Computed values

Mn$_4$Fe$_3$RuNi$_4$Ga$_4$ (P$\bar{4}$3m) by DFT-PBEsol => K$_0$ 210 GPa
W$_4$Re$_3$MoSn$_4$ (Amm2) by DFT-r2SCAN => ΔH$_f$ 0.10 eV per atom